Calculated properties

Within transition-state theory on RPBE//r2SCAN+rVV10, the etch step (*O)3Si(NH2) + HF(g) + HF(g) → (*O)3SiF + HF(g) + NH3(g) (HF replacing NH2, with a second HF as the proton's relay) on α-cristobalite SiO₂(101) with 4.9 × 10¹⁴ NH₂ cm⁻² (computational cell spanning 1.63 nm² in the surface plane) (remark: r2SCAN+rVV10 missed its lab check on barriers; the surface is metastable, as it has a lower form) is found to have a log10(k/s⁻¹) for barrier crossing from the adsorbed state at 25 °C of -3.5, a log10(k/s⁻¹) for barrier crossing from the adsorbed state at 250 °C of 3.7 and a log10(k/s⁻¹) for barrier crossing from the adsorbed state at 600 °C of 7.6.